Crystal & Theory & Remark & Mean Born charge of Bi [e] & Mean Born charge of O [e] & Mean Born charge of Ti [e] & Mean Born charge of Zr [e] \\
\hline
amorphous zirconium titanium bismuth oxide (Ti/(Zr+Ti+Bi) = 0.3, Bi/(Zr+Ti+Bi) = 0.2) & r2SCAN+rVV10 & a learned potential made the glass & 4.43 & -2.62 & 4.80 & 5.30 \\